Computed values

[PBE] V2Si3C5 (No. 156), neutral C on the Si site (C_Si) (site 3 of 3), 40-atom cell (remark: doubtful): net spin magnetic moment per cell = 1.467 μB
[r²SCAN+D3(BJ)] Sn3S2O4, sheet: valence band maximum below the vacuum level = 7.8 eV